Within GGA-PBE, the Va_In (q = 0) defect (11-fold site) in Ni2In3 (P-3m1, #164) (30-atom cell, Ni-rich growth conditions) (remark: doubtful: it includes the strain energy of another functional's geometry) is found to have a formation energy E_f of 0.8 eV.